calcia (CaO) [Fm-3m], under (111)[11-2] shear, all other stress components relaxed by r²SCAN (remark: past the first instability in r2SCAN) → interatomic distance of the most elongated Ca-O neighbor pair at 21% applied shear strain 2.558 Å, interatomic distance of the most elongated Ca-O neighbor pair at 24.5% applied shear strain 2.594 Å, interatomic distance of the most elongated Ca-O neighbor pair at 28% applied shear strain 2.632 Å, interatomic distance of the most elongated Ca-O neighbor pair at 31.5% applied shear strain 2.673 Å, interatomic distance of the most elongated Ca-O neighbor pair at 35% applied shear strain 2.715 Å, interatomic distance of the most elongated Ca-O neighbor pair at 38.5% applied shear strain 2.760 Å